Calculated properties

Calculations on an O atom (neighbours Ga at 1.83 Å (which has 4 O), Zn at 1.93 Å (4 O), Zn at 1.95 Å (4 O)) in reduced-density amorphous InGaZnO4 (ρ = 5.24 g cm⁻³) (defect-free, quenched sample 8, 1 eV broadening, energy scale calibrated to ZnO's measured peak) with r²SCAN with a full core hole (remark: such values missed their lab check; a learned potential made the glass) yield an onset of the O K-edge absorption (where the cross-section reaches 0.25 Mb) of 532.35 eV, a centroid of the O K-edge absorption (over 528 to 548 eV) of 538.63 eV, a peak energy of the O K-edge absorption (1st of 2 peaks) of 534.8 eV and a peak energy of the O K-edge absorption (2nd of 2 peaks) of 546.2 eV. With rev-vdW-DF2, we obtain for CHOH adsorbed on Ru(10-15) precovered with 2.4 Me-amd per nm² (1.69 nm² cell, Me-amd: N,N'-dimethylacetamidinate) (remark: this method missed its lab check on clean surfaces; the clean surface's cell may differ in width) a change in adsorption energy from the clean surface (positive if weaker) of 0.12 eV. Calculations on an O atom (bonded to 1 In and 3 Zn; to 2 In and 2 Zn without the defect; 1.99 Å from the defect) at an O vacancy holding one H (charge -1; as H on metal; the missing O was bonded to 1 In and 2 Zn; nearest metals Zn at 1.7 Å, Zn at 1.9 Å, In at 2.1 Å, Zn at 3.3 Å and Zn at 3.5 Å) in amorphous In-Zn-O with In:Zn = 1:1 with HSE06 on r²SCAN geometries (remark: such values missed their lab check; a learned potential made the glass; it may ionize in a larger cell; metals trap two of the electrons, and in HSE06 such forms are almost never as stable as charge +1) yield a quadrupole coupling C_Q of ¹⁷O of 4.00 MHz. Calculations on a Ti atom (in C6H18N3O3Ti; bonded to 3 N, and to O of the surface) of the adsorbed product of the step O-Ti(NMe2)3* + O3 → O-Ti(NMe2)2(NMeCH2-OOOH)* (earlier: Ti(NMe2)4 binds at O-H and loses NMe2 as HNMe2) on (001)-oriented anatase TiO2 after surface hydroxylation (4.7 × 10¹⁴ terminal OH groups/cm²) (coverage 0.78 per nm²) with HSE06 ΔSCF on r²SCAN+rVV10 geometries (remark: its lab check passed, but had no case like this; the real surface's full reconstruction is left out; its calibration, in a metal, may not carry over; the product may have lower forms; less sure for a transition metal in a compound) yield a core-level Ti 2p3/2 binding energy (from the vacuum level of the adsorbate-free surface, calibrated to one measured line) of 461.44 eV. With optB88-vdW on rev-vdW-DF2 geometries, we obtain for an ordered monolayer of the phosphonic acid C12H27O3P (R-PO(OH)2 → RPO3H* + ½ H2, R = dodecyl) on uncoated TiC(100) substrate (4.29 molecules per nm², 2 per cell) (remark: not checked against measurements; noisy by about 0.05 eV) a work function of the uncoated surface of 4.70 eV. With rev-vdW-DF2, we obtain for the reaction Ir(MeCp)(chd)* + O* → Ir(cyclo[CH2CHCHCHCHCH])(MeCp)* + OH* on Ir(100) (chd: 1,3-cyclohexadiene) (remark: this method puts whole depositions too far uphill; an adsorbate's ring lies on the surface, and has nearly left its metal; a bond is so stretched that an adsorbate may be little more than its pieces) a reaction energy (each species adsorbed separately) of -1.25 eV. Calculations on gold at an interstitial site (Au_{i}) in cubic scandium oxide in Ia-3 (in the lowest form on its migration path) with HSE06 (remark: a rival form or path lies close; not checked against measurements) yield a lowest principal value of the elastic dipole (positive if it expands the crystal) (charge +1, Fermi level at the valence band top) of 11.9 eV, a middle principal value of the elastic dipole (positive if it expands the crystal) (charge +1, Fermi level at the valence band top) of 17.5 eV and a highest principal value of the elastic dipole (positive if it expands the crystal) (charge +1, Fermi level at the valence band top) of 21.2 eV. Calculations on a ruthenium dopant on a titanium site (RuTi) in tetragonal strontium titanate (charge +2, spin 1, about C1 symmetry, nucleus: O with 1 Ru at 1.86 Å, 1 Ti at 2.16 Å and 2 Sr at 2.70 to 2.74 Å, 1.86 Å from the atom with the most spin, mean of 2 alike) with r²SCAN on HSE06 geometries (remark: some of the distortion may be the host's own) yield a quadrupole coupling eQVzz/h of ¹⁷O of 3.01 MHz and a net spin on the atom (in its Voronoi cell) of 0.099 electrons. Calculations on gaseous Si(O)H(OH) (name: hydrido(hydroxo)oxosilicon) with binary-encounter-Bethe (BEB) theory on G0W0 levels//ωB97X-D3(BJ) (remark: not checked against measurements) yield an electron-impact ionization rate coefficient (Maxwellian electrons, kT = 2 eV) of 9.2e-17 m³/s, an electron-impact ionization rate coefficient (Maxwellian electrons, kT = 3 eV) of 9.3e-16 m³/s, an electron-impact ionization rate coefficient (Maxwellian electrons, kT = 5 eV) of 7.1e-15 m³/s and an electron-impact ionization rate coefficient (Maxwellian electrons, kT = 10 eV) of 4.1e-14 m³/s. With r²SCAN+rVV10 on rescaled rev-vdW-DF2 geometries, we obtain for a single Zr-for-Si substitution in the top atomic plane of the Mo/Si-terminated tetragonal MoSi2(110) slab (remark: the same calculation in rev-vdW-DF2 missed its lab check on pure metals) a substitution energy (Zr taken from solid Zr, Si returned to solid Si) of -0.06 eV and a segregation energy (from the like site 4.5 Å deep, negative if this site is favored) of -2.05 eV. With r2SCAN, we obtain for a Ga atom (bonded to 4 O; to 5 O without the defect; 3.87 Å from the defect) at an O vacancy with one H 6.8 Å away (charge +1; as H on metal; the missing O was bonded to 2 In, 1 Ga and 1 Zn; the metals nearest to the vacant site are Zn at 1.9 Å, In at 1.9 Å, Ga at 2.3 Å, In at 2.5 Å and In at 3.4 Å) in amorphous mixed oxide of indium, gallium and zinc in the atomic proportions 3:2:1 (remark: such values missed their lab check; a learned potential made the glass; includes a lasting rearrangement of the glass) a quadrupole coupling C_Q of ⁷¹Ga of 20.1 MHz and a field-gradient asymmetry η of 0.68. Calculations on the reaction MoO2Br2* → MoO2Br* + Br* on Si-terminated Mo3Si(110) precovered with 7.4 Br per nm² (1.35 nm² cell) with r²SCAN+rVV10//rev-vdW-DF2 (remark: the same calculation in rev-vdW-DF2 missed its lab check on clean surfaces' barriers; only an estimate, as no saddle converged) yield an activation barrier from the adsorbed reactant of 1.37 eV and an energy of the transition state relative to the gas-phase reactant of 0.94 eV.